Computed values

rutile-phase TiO2 containing 2 Al in place of Ti and 1 vacant O site per 16 formula units, lowest arrangement found, (001) film at -2% biaxial strain, space group Cm, the ideal rutile cell's axes a ≤ b, single domain at 0 K and fixed strain / GGA-PBEsol (remark: the same calculation in r2SCAN+rVV10 missed its lab check; the rutile cell can't hold a distortion that may lower it; functionals disagree on whether it's polar; seems to include a switch that may be irreversible; the cell is polar, so this may be a frozen ferroelectric's response; undoped rutile TiO2 comes out much too soft) / secant permittivity along the film normal between ±1 MV/cm 249 / induced out-of-plane polarisation at a field of 1 MV/cm, in the stiffer sense 19.00 μC/cm2 / stored energy density U (E = 1 MV/cm, out of plane, stiffer polarity) 6.31 J/cm³
cubic MgO (magnesium oxide) (Fm-3m, no. 225), In on the Mg site, charge +1 / HSE06 (partly with r2SCAN force constants) + T-matrix (remark: not checked against measurements; the defect's scattering is probably a little low; a weak resonance can come from the cell's size) / resonant frequency of phonon–defect scattering 4.6 THz
the gas-phase dissociative electron attachment e⁻ + InCl2(OtBu) → InCl(OtBu)⁻ + Cl / ωB97M-V//ωB97X-D3(BJ) (remark: not checked against measurements) / 0 K thermochemical threshold energy 0.78 eV
the gas-phase dissociative ionization e⁻ + Sn(OMe)2 → Sn(OMe)⁺ + OCH3 + 2 e⁻ / r2SCAN-D4//ωB97X-D3(BJ) (remark: not checked against measurements) / 0 K thermochemical threshold energy 9.84 eV
InGaZnO4 quenched into the amorphous state at 3 K ps⁻¹, In atom (neighbours O at 2.09, 2.11, 2.13, 2.18 and 2.23 Å; nearest metal Zn at 2.97 Å; 2.16 Å from the defect) at an O vacancy holding one H (charge 0; as H on metal; the missing O was bonded to 3 In; nearest metals In at 2.1 Å, In at 2.1 Å, In at 2.2 Å, Zn at 2.9 Å and Ga at 3.5 Å) / r²SCAN (remark: a learned potential made the glass; it may ionize in a larger cell; this form is never the stable one in HSE06) / integrated s spin density within the atom's PAW sphere 0.031 electrons / p component of the local spin magnetization in the PAW sphere 0.028 electrons / d contribution to the atomic spin moment inside the PAW sphere 0.007 electrons
a-SiO2 slab with 4.1 surface OH per nm², H2 adsorbed on a full inhibitor layer of acetic acid (bound by AcOH + OH* → C2H3O2* + H2O; 3.4 per nm²), 1.45 nm² cell, gas at 10 Pa / transition-state theory on rev-vdW-DF2//r2SCAN+rVV10 (remark: r2SCAN+rVV10 missed its lab check on layers' densities and losses; one patch of a glass that a learned potential made; the slab has a lower form) / log₁₀ of the equilibrium fractional surface coverage of the undissociated molecule at 250 °C, reactions excluded -7.5
amorphous In2O3, O atom (bonded to 3 In; 2.65 Å from the defect) at an O vacancy holding one H (charge -1; as H on metal; the missing O was bonded to 3 In; nearest metals In at 1.8 Å, In at 1.9 Å, In at 2.2 Å, In at 3.5 Å and In at 3.5 Å) / LAK on r2SCAN geometries (remark: such values missed their lab check; a learned potential made the glass; it may ionize in a larger cell; metals trap two of the electrons, and in HSE06 such forms are almost never as stable as charge +1) / ¹⁷O quadrupole coupling constant (C_Q) 3.57 MHz
dissociative electron capture by gaseous WCl2Br2 to give WCl2Br⁻ and atomic bromine / PBE0-D3(BJ)//ωB97X-D3(BJ) (remark: not checked against measurements) / 0 K thermochemical threshold energy 1.40 eV
[MoO2F3(OH)]3- (solvent: water), distorted octahedral, doublet / ωB97M-V/SMD//B3LYP-D4 with no outer waters / minimum molybdenum–fluorine Wiberg bond index 0.30 / max. WBI(Mo–F) 0.37 / lowest Mo–oxo Wiberg bond index 1.39 / maximum molybdenum–oxo bond order (Wiberg) 1.50 / bond order between molybdenum and coordinated OH⁻ from Wiberg analysis 0.54
Mn–Fe pair (neutral atoms, isolated), lowest electronic state found / scalar-relativistic r2SCAN / HOMO level at 0.2 Å separation -5.42 eV / HOMO level at 0.25 Å separation -4.40 eV / HOMO level at 0.3 Å separation -4.34 eV / HOMO level at 0.35 Å separation -3.68 eV / HOMO level at 0.4 Å separation -4.83 eV / HOMO level at 0.45 Å separation -4.86 eV
tetragonal perovskite barium titanate, Mo at an interstitial site, with the pure elements as reservoirs / HSE (remark: the perfect host is probably unstable at 0 K; a lower state may be missing; a hybrid suits this metal reservoir poorly; not checked against measurements) / defect formation energy of the +1 charge state for E_F at the valence band edge 3.19 eV / defect formation energy of the 0 charge state for E_F at the valence band edge 6.46 eV
the gas-phase dissociative ionization e⁻ + AlH2(NEtMe2) → AlH(NEtMe2) + H⁺ + 2 e⁻ / ωB97M-V//ωB97X-D3(BJ) (remark: not checked against measurements) / 0 K thermochemical threshold energy 15.80 eV
pristine Co(0001), reaction MoO2Br2 → MoOBr2* + O*, 0.84 nm² cell / r2SCAN+rVV10 (remark: this method missed its lab check on barriers; from a constrained structure, not a true saddle) / E_TS − E(separated reactants) -2.38 eV
gas-phase reaction Mo(iPr-amd)3 + H2 → MoH(iPr-amd)2 + HiPr-amd, iPr-amd: N,N'-diisopropylacetamidinato / ωB97M(2)//PBE0-D3(BJ) (remark: not checked against measurements) / reaction enthalpy change, ΔH_rxn (298 K) 183.2 kJ mol⁻¹
gas-phase dissociative electron attachment e⁻ + SiH3(OiPr) → SiH2(OiPr) + H⁻ / ωB97M-V//ωB97X-D3(BJ) (remark: not checked against measurements) / 0 K thermochemical threshold energy 3.17 eV
beta-silicon nitride, Na on the Si site, charge -3, no free-carrier scattering, 1e20 defects/cm³ / HSE06 (partly with r2SCAN force constants) + T-matrix and Boltzmann transport (remark: the same calculation in r2SCAN missed its lab check on dopants that give free carriers; this method makes the pure crystal's conductivity far too high) / average defect scattering rate of 2 THz phonons from mass contrast alone 0.0042 ns⁻¹ / average defect scattering rate of 3 THz phonons from mass contrast alone 0.028 ns⁻¹ / average defect scattering rate of 4 THz phonons from mass contrast alone 0.070 ns⁻¹ / average defect scattering rate of 6 THz phonons from mass contrast alone 0.45 ns⁻¹ / average defect scattering rate of 8 THz phonons from mass contrast alone 1.7 ns⁻¹ / average defect scattering rate of 12 THz phonons from mass contrast alone 2.4 ns⁻¹
tBuCOOH adsorbed on hydroxylated monoclinic ZrO2(-111), with 4.5 bridging OH per nm², coverage 0.75 per nm², reacted: split into C5H9O2 (on Zr) and H (on O), 1 O-H bond opened / HSE06-D3//r2SCAN+rVV10 (remark: not checked against measurements; other products may be lower) / reactive adsorption energy relative to the gas-phase molecule (negative = exothermic) -1.95 eV
wurtzite AlN (P63mc), Li on Al's site, in its lowest form at each charge / HSE (remark: not checked against measurements) / relaxation volume ΔV_rel of the -1 charge state, Fermi energy at the valence band edge 3.6 Å³ / relaxation volume ΔV_rel of the -1 charge state, Fermi energy at the conduction band edge -3.3 Å³ / dE_f/dε_∥ ((001) biaxial strain, tension positive, charge state -1, E_F = E_VBM) -233 meV/% / dE_f/dε (uniaxial stress ∥ [100], tensile ε > 0, q = -1, E_F = E_VBM) -83 meV/%
Al(C2H5)2I(a) → Al(C2H5)2(a) + I(a) on the Al-terminated (110) face of Al3Ti / harmonic transition-state theory on rev-vdW-DF2 (remark: this method missed its lab check on barriers) / base-10 logarithm of the forward reaction rate constant in s⁻¹ at 200 °C 11.6 / base-10 logarithm of the forward reaction rate constant in s⁻¹ at 300 °C 11.7 / base-10 logarithm of the forward reaction rate constant in s⁻¹ at 400 °C 11.7 / log₁₀(k_−1/s⁻¹), reverse step, per site with θ = 1 for each reacting adsorbate, T = 300 °C 9.9 / log10 of the reactive sticking probability at 300 °C 0.0
Kr–Tc pair (neutral atoms, isolated), lowest electronic state found, head-on collision, by centre-of-mass energy / scalar-relativistic MP2 (remark: not checked against measurements) / closest-approach distance at 1 eV 2.410 Å / closest-approach distance at 10 eV 1.717 Å / closest-approach distance at 30 eV 1.442 Å / closest-approach distance at 100 eV 1.149 Å / closest-approach distance at 300 eV 0.901 Å / closest-approach distance at 1000 eV 0.643 Å
bare Ru(0001), loss peak (mostly the C-H stretch of CH3 bonded to N; the 3rd highest in wavenumber of 3 such) in the infrared difference spectrum (after less before, reacting groups only, field normal to the surface, 20 cm-1 line width) of the step NMe2* + H* → HNMe2 (earlier: HNMe2 dissociates at a bond to H), 1.0 nm² cell / r2SCAN+rVV10 (remark: not checked against measurements; the product may have lower forms) / IR intensity loss per cell (equivalent single line of the same peak height) 10 km/mol
clean molybdenum (110) surface, ordered monolayer of the alcohol C12H26O (R-OH → RO* + ½ H2, R = dodecyl), 4.77 molecules per nm², 1 per cell / rev-vdW-DF2 (remark: this kind of calculation missed its lab check; such changes were mostly too negative) / coating-induced work function change -2.14 eV
hydroxylated monoclinic HfO2(-111), with 2.3 terminal OH and 2.3 bridging OH per nm², reaction HfCl4 → HfCl3* + Cl*, 1.31 nm² cell / ωB97M-V//r2SCAN+rVV10 (remark: not checked against measurements; other bonds change too) / ΔE_r for forming the adsorbed products from the non-interacting reactants -3.17 eV
Sr2Pt2In (C2/c), r2SCAN structure, axes b < c < a / PBEsol + Boltzmann transport with a constant mean free path (remark: the same calculation in r2SCAN missed its lab check; a component's sign depends on the scattering that is assumed) / ordinary ⟨R_H⟩ (295 K, B → 0, orientation average) -2.40 ×10⁻¹⁰ m³/C